Simulation summary

1. hexagonal molybdenum phosphide, under biaxial strain of +3% in the (11$\bar{2}$0) plane: HSE03 density of electronic states g(E) within roughly 0.2 eV on either side of the Fermi level 0.325 states/eV per atom, average v$_{F}$ 7.214 10⁵ m/s, strain energy 40.43 meV/atom, mean biaxial stress (tension positive) 14.75 GPa